Computed values

[PBE] Cd2GeV (space group P4/mmm): formation energy from the elements = 0.24 eV per atom